Simulation summary

Q: What does PBEsol ΔSCF on r2SCAN+rVV10 geometries give for a C atom (bonded to 3 F and C; one of 2 alike) of intact adsorbed hexafluoroacetylacetone (enol) on fluorinated ($\bar{1}$11) surface of monoclinic HfO$_2$ with 18.3 F atoms per nm² (0.76 nm⁻² coverage) (remark: not checked against measurements; the surface is metastable, as it has a lower form; a bond of the surface opens)?
A: The C 1s core-level shift (CLS) referenced to C in gas-phase hfacH bound to 3 F and C with bond lengths to heavy atoms of 1.32, 1.34, 1.35 and 1.54 Å is -0.16 eV.

Task: estimate the r2SCAN meta-GGA result for a Zn atom (bonded to 4 O at 1.93 to 2.04 Å) in reduced-density amorphous InGaZnO$_4$ (ρ = 5.24 g cm⁻³) (defect-free quenched configuration #4) (remark: such values missed their lab check; a learned potential made the glass).
Answer: QCC C_Q for Zn-67 17.5 MHz and quadrupole asymmetry parameter η 0.77

Task: estimate the r2SCAN on HSE06 geometries result for the N-Cu pair (N$_\text{O}$–Cu$_\text{Zn}$) in wurtzite zinc monoxide [P6$_3$mc] (charge 0, spin 1, about C1 symmetry, nucleus: Cu with 1 N at 1.82 Å and 3 O at 1.98 to 2.02 Å, part of the defect and with the most spin) (remark: transition-metal guests' couplings missed their lab check; much of the isotropic part may be the PAW potential's error; the orbital term is left out, and may be large).
Answer: Fermi contact contribution to the ⁶³Cu hyperfine coupling -53.7 MHz

Task: estimate the r2SCAN ΔSCF result for an O atom (of a hydroxyl; neighbours In at 2.13 Å (which has 6 O), In at 2.15 Å (4 O), In at 2.31 Å (5 O); H at 0.992 Å; 0.99 Å from the defect) at interstitial H (charge -1; as a hydroxyl; nearest metals Ga at 2.4 Å, In at 2.4 Å, In at 2.7 Å, Ga at 2.9 Å and In at 2.9 Å) in amorphous multicomponent oxide with In, Ga and Zn cations in a mole ratio of 5:1:3 (remark: a learned potential made the glass; the structure isn't a minimum in HSE06; metals trap two of the electrons, and in HSE06 such forms are almost never as stable as charge +1; includes a lasting rearrangement of the glass; without the cell's charged background, about 0.2 eV higher per unit of positive charge).
Answer: O 1s chemical shift in binding energy, referenced to the average of all O sites in the defect-free film 1.58 eV

Task: estimate the transition-state theory on r2SCAN+rVV10 result for the reaction O-H* + HfCp2Cl2 → O-Hf(C5H5)Cl2* + CpH (HfCp2Cl2 = dichlorobis(cyclopentadienyl)hafnium) at a full inhibitor layer of (dimethylamino)trimethylsilane (bound by SiMe3(NMe2) + H* → SiC3H9* + C2H7N; 2.8 per nm²), less one molecule per cell, on amorphous SiO$_2$ with 4.1 OH/nm² (10 Pa gas pressure, 1.45 nm² cell) (remark: not checked against measurements; one patch of a glass that a learned potential made; the slab has a lower form; with estimated vibrations).
Answer: log10(A / s⁻¹) for the reaction from the adsorbed state at 250 °C 10.6 and lg(k/s⁻¹) for the reaction starting from the adsorbed state, 250 °C -7.7

Task: estimate the r2SCAN on HSE06 geometries result for the Sc interstitial (Sc$_\text{i}$) in diamond cubic elemental silicon [Fd$\bar{3}$m] (charge +1, spin 1, about C3v symmetry, nucleus: Si with 4 Si at 2.31 to 2.44 Å and 1 Sc at 2.55 Å, 2.55 Å from the atom with the most spin) (remark: the ground state is unsure; the isotropic part lacks core polarization).
Answer: ²⁹Si isotropic hyperfine coupling constant 9.16 MHz and axial spin-dipolar term b of the ²⁹Si A-tensor (A∥ = a$_{iso}$ + 2b) 0.14 MHz

Task: estimate the optB88-vdW//rev-vdW-DF2 result for the reaction CH3CH2NHCH3* → CH3CHNHCH3* + H* on Ru(10-15) (remark: not checked against measurements).
Answer: surface reaction energy ΔE, each adsorbate in its own cell -0.39 eV

Task: estimate the r2SCAN+rVV10 result for a C atom (in C2H3O; bonded to O and C, and to Ni of the surface) of reacted acetic acid (split into C2H3O (on Al and Ni) and OH (on Al and Ni)) on bare NiAl (110) substrate (1.08 nm⁻² coverage) (remark: other products may be lower).
Answer: interatomic distance between bonded C and O atoms 1.29 angstrom, bond length d(C-C) 1.50 angstrom, r(C_ads–Ni_surf) 1.85 angstrom and height above the topmost non-hydrogen atom of the adsorbate-free surface 1.7 angstrom

Q: What does r2SCAN+rVV10 give for the reaction [C2H5O]* + Hf(OtBu)4 → OtBu* + [C2H5O]Hf(OtBu)3 (Hf(OtBu)4 = tetrakis(tert-butoxo)hafnium) at a full inhibitor layer of ethanol (bound by EtOH → C2H5O* + ½ H2; 4.7 per nm²) on bare Cu(111) surface (1.48 nm² supercell) (remark: not checked against measurements; a surface atom is drawn up, over an unknown barrier)?
A: The reaction energy from the separated reactants to the separated products is 1.55 eV.

Task: estimate the rev-vdW-DF2 on r2SCAN+rVV10 geometries result for the reaction B-O + H2O → B-OH + H-O of one molecule with one B-O bond in borophosphosilicate glass with three B and two P to 14 Si (modelled as Si28B6P4O75) (at one 1.35 Å bond picked as typical, with the attacked B bonded to 3 O, and the leaving O to 1 B and 1 Si at an angle of 142° to the bond) (remark: barely checked against measurements; the glass is a bond-switching model; probably about 0.2 eV too low, to judge by coupled cluster on molecules).
Answer: ΔE‡ (relative to the separated gas molecule and glass) 0.73 eV and activation energy relative to the molecule's lowest-energy state next to the bond 1.18 eV

Q: What does LDA on PBEsol geometries give for Cu randomly substituted for Ru in cubic ruthenium monoaluminide [Pm$\bar{3}$m] (concentration 24% on the ruthenium sublattice, 11.8 per 100 sites overall)?
A: The g(E$_F$), electronic density of states per atom at the Fermi level is 0.40 states/(eV atom).

Q: What does B3LYP-D4/C-PCM give for the second intermediate in the aqueous cleavage of the Si-O bond of Si(NH2)2(OH)-OSiH3 (a cluster model of silicon oxynitride) by water (helped by H3PO4) (3 further explicit waters, etchant at 1 mol/L, associative path; at this point: adduct)?
A: The r(Si–O_leaving) is 1.634 angstrom.